Simulation summary

When the (110) surface of V2O5 (Fdd2) (terminated by O over O and V) is calculated with r²SCAN, the surface relaxation Δz of the outer O atoms (relative to the slab center, outward positive) is -1.48 angstrom.
We ran r²SCAN on the (100) surface of Sc3Ni4Ge4 (Immm) (terminated by Sc3Ni4Ge4 over Sc3Ni4Ge4) and found that its surface relaxation Δz of the outer Ni atoms (relative to the slab center, outward positive) is -0.27 angstrom and its surface relaxation Δz of the outer Ge atoms (relative to the slab center, outward positive) is 0.20 angstrom.
When the (10-10) surface of Nb3VSe6 (P6_322) (terminated by half a plane of Nb2Se4 over Nb2VSe4) is calculated with r²SCAN, the surface relaxation Δz of the outer Se atoms (relative to the slab center, outward positive) is 0.12 angstrom and the surface relaxation Δz of the outer Nb atoms (relative to the slab center, outward positive) is -0.37 angstrom.
When the (001) surface of Ba2GeAs2 (P21/c) (ending in Ge over Ba) is calculated with r²SCAN+rVV10, the surface relaxation Δz of the outer Ge atoms (relative to the slab center, outward positive) is -0.43 angstrom.
We ran r²SCAN on the (100) surface of Ca3Ru2O7 (Cmc2_1) (terminated by O over Ca) and found that its surface relaxation Δz of the outer O atoms (relative to the slab center, outward positive) is -0.01 angstrom.
When the (110) surface of Ag2SiS3 (Cmc21) (ending in 2 S over Si) is calculated with r²SCAN, the surface relaxation Δz of the outer S atoms (relative to the slab center, outward positive) is 0.08 angstrom.
We ran r²SCAN on the (10-10) surface of FeNiP (P-62m) (terminated by Fe over P) and found that its surface relaxation Δz of the outer Fe atoms (relative to the slab center, outward positive) is -0.22 angstrom.
We ran r²SCAN on the (100) surface of Ag2CdGeS4 (Pna2_1) (terminated by AgCdS2 over GeS) and found that its surface relaxation Δz of the outer Cd atoms (relative to the slab center, outward positive) is -0.66 angstrom and its surface relaxation Δz of the outer Ag atoms (relative to the slab center, outward positive) is -0.64 angstrom.
When the (131) surface of LaCoGe2 (Cmcm) (terminated by Co over Ge) is calculated with r²SCAN, the surface relaxation Δz of the outer Co atoms (relative to the slab center, outward positive) is -0.40 angstrom.
When the (010) surface of NaHSO4·H2O (Cc) (terminated by HO over H) is calculated with r²SCAN, the surface relaxation Δz of the outer O atoms (relative to the slab center, outward positive) is 0.01 angstrom and the surface relaxation Δz of the outer H atoms (relative to the slab center, outward positive) is 0.07 angstrom.
We ran r²SCAN on the (101) surface of GdSnO (P4/nmm) (terminated by Sn over O) and found that its surface relaxation Δz of the outer Sn atoms (relative to the slab center, outward positive) is -0.38 angstrom.
We ran r²SCAN on the (111) surface of rock-salt TiC (terminated by half a plane of C over Ti) and found that its surface relaxation Δz of the outer C atoms (relative to the slab center, outward positive) is -0.23 angstrom.
When the (0001) surface of NiAs-type FeSb (terminated by half a plane of Fe over Sb) is calculated with r²SCAN, the surface relaxation Δz of the outer Fe atoms (relative to the slab center, outward positive) is -0.18 angstrom.
When the (100) surface of CuBS2 (P2_1) (terminated by S over Cu) is calculated with r²SCAN, the surface relaxation Δz of the outer S atoms (relative to the slab center, outward positive) is 0.16 angstrom.
We ran r²SCAN on the (311) surface of TbN (Fm-3m) (terminated by half a plane of Tb over N) and found that its surface relaxation Δz of the outer Tb atoms (relative to the slab center, outward positive) is -0.12 angstrom.
We ran r²SCAN on the (0001) surface of TbMn6Sn6 (P6/mmm) (terminated by half a plane of Sn over Sn) and found that its surface relaxation Δz of the outer Sn atoms (relative to the slab center, outward positive) is 0.07 angstrom.
We ran r²SCAN on the (111) surface of Sc6In2O (Fm-3m) (ending in half a plane of O over Sc3In) and found that its surface relaxation Δz of the outer O atoms (relative to the slab center, outward positive) is -0.43 angstrom.
When the (112) surface of ordered InSb0.5P0.5 (P-4m2) (terminated by In over SbP) is calculated with r²SCAN+rVV10, the surface relaxation Δz of the outer In atoms (relative to the slab center, outward positive) is -0.55 angstrom.
When the (20-21) surface of Y2PtSi3 (P6/mmm) (terminated by PtSi3 over 4 Y) is calculated with r²SCAN, the surface relaxation Δz of the outer Si atoms (relative to the slab center, outward positive) is -0.05 angstrom and the surface relaxation Δz of the outer Pt atoms (relative to the slab center, outward positive) is -0.39 angstrom.
We ran r²SCAN on the (110) surface of LaP3O9 (C222_1) (terminated by LaO over 2 O) and found that its surface relaxation Δz of the outer O atoms (relative to the slab center, outward positive) is -0.01 angstrom and its surface relaxation Δz of the outer La atoms (relative to the slab center, outward positive) is -0.30 angstrom.
We ran r²SCAN on the (001) surface of CuAl (C2/m) (ending in Al over Cu) and found that its surface relaxation Δz of the outer Al atoms (relative to the slab center, outward positive) is 0.05 angstrom.
When the (001) surface of W2O2(PO4)(P2O7) (P-1) (terminated by O over O and WO2) is calculated with r²SCAN+U, the surface relaxation Δz of the outer O atoms (relative to the slab center, outward positive) is -0.17 angstrom.
We ran r²SCAN+rVV10 on the (001) surface of PuSbTe (P4/nmm) (terminated by Te over Pu) and found that its surface relaxation Δz of the outer Te atoms (relative to the slab center, outward positive) is 0.08 angstrom.
We ran r²SCAN on the (110) surface of NbWB3 (Cmcm) (terminated by Nb over W) and found that its surface relaxation Δz of the outer Nb atoms (relative to the slab center, outward positive) is -0.14 angstrom.